Calculated properties

Crystal & Space group & System & Functional & Remark & Result \\
\hline
SrSO4 & P6_422, no. 181 & - & r²SCAN & - & rms displacement at 298 K (Sr, c) 0.085 Å; rms displacement at 298 K (Sr, perpendicular to c) 0.102 Å; rms displacement at 298 K (S, c) 0.080 Å; rms displacement at 298 K (S, perpendicular to c) 0.104 Å; rms displacement at 298 K (O, c) 0.107 Å; rms displacement at 298 K (O, perpendicular to c) 0.133 Å \\
Tl4SiS4 & Cc, no. 9 & - & r²SCAN+rVV10 & - & rms displacement along one axis at 0 K (Tl) 0.048 Å; rms displacement along one axis at 0 K (Si) 0.052 Å; rms displacement along one axis at 0 K (S) 0.062 Å \\
LiAlTe2 & I-42d & electrons & HSE06 + SOC & - & Seebeck coefficient at 300 K (doping 1e+18 per cm³) -406 μV/K; Seebeck coefficient at 300 K (doping 1e+19 per cm³) -228 μV/K; Seebeck coefficient at 300 K (doping 1e+20 per cm³) -117 μV/K; Seebeck coefficient at 300 K (doping 1e+21 per cm³) -48 μV/K \\
skutterudite CoSb3 & - & - & r²SCAN & - & highest polar longitudinal frequency 282 cm-1 \\
γ-InSe & R3m, no. 160 & holes in the valence band & r²SCAN + SOC & The undoped crystal's own electrons and holes change the coefficient by 10 μV/K or more up to 10¹⁸ per cm³ at 900 K, and the second set's often at heavier doping and lower temperature too. Those values hang on the gap, and on giving electrons and holes the same relaxation time. r2SCAN usually makes a gap too narrow. HSE06 gives these bands a gap of 1.13 eV & Seebeck coefficient at 300 K (doping 1e+18 per cm³) 418 μV/K; Seebeck coefficient at 300 K (doping 1e+19 per cm³) 227 μV/K; Seebeck coefficient at 300 K (doping 1e+20 per cm³) 79 μV/K; Seebeck coefficient at 300 K (doping 1e+21 per cm³) 20 μV/K \\
Li2BeSiO4 & C2221 & - & r²SCAN & - & rms displacement along one axis at 0 K (Li) 0.081 Å; rms displacement along one axis at 0 K (Be) 0.058 Å; rms displacement along one axis at 0 K (Si) 0.040 Å; rms displacement along one axis at 0 K (O) 0.053 Å \\
Sr3B2S6 & C2/c, no. 15 & CB electrons & r²SCAN + SOC & - & Seebeck coefficient at 600 K (doping 1e+18 per cm³) -712 μV/K; Seebeck coefficient at 600 K (doping 1e+19 per cm³) -514 μV/K; Seebeck coefficient at 600 K (doping 1e+20 per cm³) -316 μV/K; Seebeck coefficient at 600 K (doping 1e+21 per cm³) -123 μV/K \\
AgCe3SiS7 & P6_3, no. 173 & T = 600 K & r²SCAN & - & median free path (heat carriers) 13 nm; median speed (heat carriers) 2.3 km/s; median lifetime (heat carriers) 6.2 ps \\
MnSr5S6 & C2/m, no. 12 & - & r²SCAN+rVV10 & - & vibrational free energy (50 K) 29 meV/atom; vibrational free energy (100 K) 25 meV/atom; vibrational free energy (200 K) 5 meV/atom; vibrational free energy (298 K) -26 meV/atom; vibrational free energy (600 K) -164 meV/atom; vibrational free energy (1000 K) -407 meV/atom \\
BeP2O6 & P2_1/c, no. 14 & - & r²SCAN & - & rms displacement along one axis at 298 K (Be) 0.087 Å; rms displacement along one axis at 298 K (P) 0.078 Å; rms displacement along one axis at 298 K (O) 0.105 Å \\
Mg2C3 & Pnnm & - & r²SCAN & - & rms displacement at 298 K (Mg, a) 0.080 Å; rms displacement at 298 K (Mg, b) 0.083 Å; rms displacement at 298 K (Mg, c) 0.089 Å; rms displacement at 298 K (C, a) 0.072 Å; rms displacement at 298 K (C, b) 0.079 Å; rms displacement at 298 K (C, c) 0.087 Å \\
ordered AlSb0.5As0.5 & P-4m2, no. 115 & - & r²SCAN and r²SCAN+rVV10 & - & refractive indices for light polarised (across c) 3.048; refractive indices for light polarised (along c) 3.082 \\